formula; space group; method; density ρ [g/cc]; formation energy with respect to competing phases [meV atom⁻¹]; cohesive energy Ec [eV atom⁻¹]; D(EF) [per eV per atom]
Mg3Ir2P2; C2/m; r2SCAN; 7.58; 226; 4.21; 0.41
Sc5GeTe4; C2/m; r2SCAN+rVV10; 5.50; 13; 4.82; 0.49
CaLa2Sb2; I4/mmm; r2SCAN+rVV10; 4.81; 168; 4.36; 0.75
Pd2MnIn; Fm-3m; r2SCAN; 9.80; -4; 4.02; 0.41